Computed values

BN, nanosheet, under an in-plane biaxial strain of +2.4% / PET-OMat-S+D3(BJ) (machine-learned potential) / energy relative to the unstrained cell: 32.35 meV/atom / mean in-plane stress, positive in tension: 7.530 N/m
MgCd2Zn3Se6 (P31m), +2.4% uniaxial strain along [1-100] / PBE+U (remark: doubtful: it includes the strain energy of another functional's geometry) / energy relative to the unstrained cell: -2.656 meV/atom